Compound  Symmetry  Case  Method  Remark  Result
Sc2ZrN3(103) surface  Immm  -  r2SCAN meta-GGA  -  work function Φ 2.10 eV
Sr2Ga2TaSbO10  P-1  -  r2SCAN meta-GGA  -  average volume per atom 13.5 A^3/atom
CsCl-type LaIn  Pm-3m  -  isotropic Eliashberg theory in r²SCAN  -  superconducting Tc within the isotropic approximation to Eliashberg theory 0.0 K
Y5GaSn2  I4/mcm  -  r2SCAN meta-GGA  -  formation enthalpy -0.77 eV per atom
MgHgSi2P4  I-4  -  an optimally tuned hybrid (PBE-based)  -  tuned SR EXX fraction 23.4 %; Wannier spread Ω of the orbital used for tuning 2.90 Å²
MoCr7  R-3m  -  r2SCAN meta-GGA  -  calculated E_gap 0.00 eV
LaCu3  Pnma  -  r2SCAN meta-GGA  -  formation enthalpy -0.14 eV per atom
YCrTeO6  P-31c  -  HSE06 hybrid DFT  without scattering by spins  HSE06 lattice thermal conductivity in the a direction at room temperature from the phonon BTE 14.57 W/m-K; κph,b (300 K, HSE06 BTE) 14.57 W/m-K; lattice thermal conductivity along the c axis at room temperature (BTE, HSE06) 9.49 W/m-K; isotopically pure mean κL at room temperature (HSE06, BTE) 13.02 W/m-K; κL along the highest-κL direction (BTE, HSE06, 300 K) 14.57 W/m-K
Ba3Mn2O8  R-3m  -  r2SCAN meta-GGA  -  formation enthalpy -2.56 eV per atom
Hf3TiC4  Pm-3m  -  r2SCAN meta-GGA  -  shear modulus 191 GPa; E 455 GPa
W5Mo7  P2/m  -  r2SCAN meta-GGA  -  ρph(300 K) along the best-conducting direction (r2SCAN) 5.74 uOhm cm
BaMg2Sb2  P-3m1  temperature: 300, mass of: Mg, mass: 65.4  Boltzmann equation in the hybrid HSE06, with Mg's mass set to 65.4  -  orientationally averaged κph at room temperature from the BTE with HSE06 force constants and an artificial mass for one element 4.05 W/m-K; phonon thermal conductivity κph in the best heat-conducting direction at room temperature from HSE06 Boltzmann transport, with the mass of one atomic species altered 4.22 W/m-K; lowest directional κL at room temperature from the HSE06 phonon Boltzmann transport equation with one element's mass modified 3.70 W/m-K; κL,max/κL,min at room temperature (HSE06 phonon BTE, mass of one element altered) 1.14; average isotopically pure lattice thermal conductivity at room temperature (BTE, HSE06, atomic mass of one element changed) 4.10 W/m-K; average fractional linewidth Γ/ω at room temperature from the HSE06 phonon BTE with a fictitious mass for one atomic species 1.09 %
WRu3  P63/mmc  -  vdW-DF-cx  -  total magnetic moment per atom 0.00 μB/atom
Zr5Zn4  I4/mmm  -  r2SCAN meta-GGA  -  formation enthalpy -0.28 eV per atom
MgTi3N4  Cmmm  -  r²SCAN, harmonic  -  lowest zone-center optical phonon frequency from r2SCAN (imaginary modes shown as negative) 184 1/cm; r2SCAN wavenumber of the highest optical mode at Γ excluding the non-analytical term 681 1/cm; lowest wavenumber of the cell-doubling phonons calculated with r2SCAN (negative if imaginary) 112 1/cm; frequency of the leading phonon instability in r²SCAN (negative, 0 if no mode is unstable) 0 1/cm; maximum phonon wavenumber at the r2SCAN level 681 1/cm; average phonon frequency ⟨ω⟩ calculated with r2SCAN 409 1/cm
chalcopyrite BeSnAs2  -  -  r2SCAN meta-GGA  -  average volume per atom 22.3 A^3/atom